| Compound | Symmetry | Theory | Bulk modulus K [GPa] |
|---|---|---|---|
| Ca$_2$CdSbP | Cmc2$_1$ | r²SCAN | 47 |